crystal, space group, functional, remark, volume [Å³ per atom]
LiClF6, "R-3, rhombohedral", DFT-HSE06, -, 14.5
ordered Sc4As0.5P0.5Bi3, "Immm, orthorhombic", DFT-PBEsol, -, 24.3
delta-Ni2Al3, -, PET-OMat-S (machine-learned potential), -, 13.8
Mg-Fe-Ir-Sn compound MgFeIrSn, "F-43m, cubic", DFT (LDA), -, 14.3
Mn-Rh-Au compound MnRh5Au2, "I4/mmm, tetragonal", DFT-r2SCAN, not the ground state, 14.6
Mn-Pt-Cu-Ag compound Mn4Pt2CuAg, "C222, orthorhombic", DFT-HSE06, -, 15.3
LiP3O8, "C2/m, monoclinic", DFT-r2SCAN, -, 11.1
tantalum phosphide, "I4_1md, tetragonal", SCAN+rVV10, -, 15.5